First-principles data

Task: estimate the r²SCAN+U result for the sarcopside-type Ni$_{3}$(PO$_{4}$)$_{2}$(101) surface.
Answer: surface energy γ 0.78 J m⁻²

Q: What does r²SCAN+rVV10 give for the (100) surface of SrPbS2 [I41/amd]?
A: The surface energy γ is 0.44 J m⁻².

Q: What does DFT (r2SCAN) give for the orthorhombic intermetallic TiNiCu$_{2}$(012) surface [No. 59] (NSP calculation)?
A: The surface energy γ is 2.08 J m⁻².

Q: What does r²SCAN+rVV10 give for the tetragonal Zn$_{2}$AsCl(102) surface [No. 122]?
A: The surface energy γ is 0.53 J m⁻².

Task: estimate the r²SCAN+rVV10 result for the D024 TiNi$_{3}$(0001) surface (NSP calculation).
Answer: surface energy γ 2.76 J m⁻²

Task: estimate the DFT (r2SCAN) result for the orthorhombic intermetallic YPt$_{2}$Cu$_{7}$Au$_{3}$(100) surface [No. 44].
Answer: surface energy γ 1.41 J m⁻²

Q: What does DFT (r2SCAN) give for the orthorhombic intermetallic Mn$_{4}$FeCo$_{3}$(010) surface [No. 71]?
A: The surface energy γ is 2.31 J m⁻².

Q: What does DFT (PBEsol) give for the (112) face of Nb3RuPtB4 [#59]?
A: The surface energy γ is 2.63 J m⁻².